{"compound": "gaseous GaBr3(CO)⁻", "system": "doublet, anion of: tribromo(carbonyl)gallium", "method": "ωB97X-D3(BJ)", "Hirshfeld Nα − Nβ for the carbonyl ligand": 0.74}
{"compound": "gaseous RhCp(CO)(NMe3)⁻", "system": "doublet, anion of: carbonyl(cyclopentadienyl)(trimethylamine)rhodium", "method": "ωB97X-D3(BJ)", "Hirshfeld Nα − Nβ for the carbonyl ligand": 0.00, "Hirshfeld spin population on the trimethylamine ligand": 0.08}